Simulation summary

SnV4Te8 (F-43m) | r2SCAN+rVV10 | occupied Te 5s band center relative to the Fermi level -11.26 eV | Te 5p orbital occupancy per atom 4.4 | occupied Te 5p band center relative to the Fermi level -2.83 eV
ordered Hf$_{2}$CTe$_{0.5}$S$_{0.5}$ (P$\bar{6}$m2) | r²SCAN | hafnium 5d density of states at the Fermi energy per eV per hafnium atom 0.28 | carbon 2p density of states at the Fermi energy per eV per carbon atom 0.030 | tellurium 5s density of states at the Fermi energy per eV per tellurium atom 0.006 | tellurium 5p density of states at the Fermi energy per eV per tellurium atom 0.033 | sulfur 3p density of states at the Fermi energy per eV per sulfur atom 0.021
GaGeSbSe (P3m1) | HSE06 | calculated E$_{g}$^dir 0.71 eV | calculated band gap including spin-orbit coupling 0.61 eV | calculated minimum direct band gap with spin-orbit coupling 0.64 eV
Ti$_{6}$BP$_{2}$ (P$\bar{6}$2m) | r²SCAN (remark: metallic, and in good metals electrons carry most of the heat) | Wiedemann–Franz electronic thermal conductivity at room temperature 29 W/(m K) | Pugh ratio (K/G) 1.42 | v$_{l}$ 8.31 km s⁻¹ | sound velocity v$_{T}$ (shear mode) 5.01 km s⁻¹ | average elastic wave velocity v$_{m}$ 5.54 km s⁻¹ | Debye temperature (Θ$_{D}$) 684 K | minimal lattice thermal conductivity (k$_{min}$) 1.8 W/(m K)
NaCd$_{2}$CrF$_{8}$ (Cmmm) | r2SCAN+U | electron effective mass m* 1.60 m0
K$_{2}$LiScCl$_{6}$ (P2$_{1}$/c) | r2SCAN+rVV10 | mean Bader basin volume V$_{Bader}$ of K 20.8 Å3 | mean Bader basin volume V$_{Bader}$ of Li 3.7 Å3 | mean Bader basin volume V$_{Bader}$ of Sc 9.5 Å3 | mean Bader basin volume V$_{Bader}$ of Cl 31.1 Å3
MoFeRhPt (I$\bar{4}$m2) | r²SCAN | unscreened Drude plasma energy 4.78 eV | minimum unscreened plasma energy over polarizations 4.72 eV | solar energy absorption of an opaque layer 38 % | daylight transmission at 10 nm thickness 11 % | bandwidth of hyperbolic dispersion 0.00 eV | average interband dielectric loss factor ε″ over the 800–2500 nm band 38
NpPS$_{4}$ (I4$_{1}$/acd) | r²SCAN | shortest P–S distance 2.04 Å | shortest Np–S distance 2.90 Å
lutetium scandium oxide (P6$_{3}$cm) | r2SCAN shifted to the HSE06 gap | lowest photon energy with direct absorption coefficient α$_{dir}$ ≥ 1 μm⁻¹ 5.58 eV | calculated excess of the optical onset over the energy gap 0.87 eV | lowest photon energy with direct absorption coefficient α$_{dir}$ ≥ 10 μm⁻¹ 6.47 eV | absorption coefficient at 589 nm from direct transitions 0.00 per μm | η$_{max}$ of an ideal 0.5 μm thick solar cell (direct transitions only) 0.0 %
Fr$_{4}$NpF$_{10}$ (I4/m) | r2SCAN+U | ΔH$_{f}$ -3.03 eV atom⁻¹
Ti$_{2}$VPt (Ama2) | r²SCAN | DOS at the Fermi level (SOC included) 0.82 per eV per atom | cohesion energy calculated with SO coupling 5.42 eV atom⁻¹
KU(PO$_{4}$)$_{2}$ (R$\bar{3}$) | HSE06 | magnitude of the largest U magnetic moment within atomic spheres 0.90 Bohr magnetons